Computed values

With r²SCAN, we obtain for RhW2B2 (#65) a ΔH_f of -0.25 eV per atom.

With r2SCAN+D4, we obtain for GeAsH4Cl3 (P1) a ΔH_f of -0.44 eV per atom.

With r2SCAN+rVV10, we obtain for Lu2BaO4 (#227) a ΔH_f of -3.58 eV per atom.

Calculations on BiMn2LaO (#63) with r2SCAN+rVV10 yield a ΔH_f of -1.46 eV per atom.

Calculations on MnSrO2 (#59) with r2SCAN+U yield a ΔH_f of -2.49 eV per atom.

Calculations on Ba4CoTi3O11 (P4/mmm) with r²SCAN yield a ΔH_f of -3.10 eV per atom.

Calculations on MgNaSb (#194) with HSEsol yield a ΔH_f of -0.51 eV per atom.

With r2SCAN+rVV10, we obtain for CuPbTeO4 (#9) a ΔH_f of -1.07 eV per atom.

Calculations on FeSnB2O6 (#148) with r2SCAN+U yield a ΔH_f of -2.26 eV per atom.

With r2SCAN+rVV10, we obtain for Cr2SrO3 (#65) a ΔH_f of -2.34 eV per atom.

Calculations on BaSi3P2S4 (#4) with r2SCAN+rVV10 yield a ΔH_f of -0.92 eV per atom.

With r2SCAN+U, we obtain for FeMnLu2O6 (#14) a ΔH_f of -2.92 eV per atom.

With HSEsol, we obtain for CuPS (#15) a ΔH_f of -0.29 eV per atom.

Calculations on NaSb (#14) with GGA-PBE yield a ΔH_f of -0.34 eV per atom. Experiment gives it a formation enthalpy of -66.2 kJ/mol.

Calculations on TaTi2O6Br (#63) with r2SCAN+rVV10 yield a ΔH_f of -3.02 eV per atom.

With r²SCAN, we obtain for ScFe3O6 (#146) a ΔH_f of -2.19 eV per atom.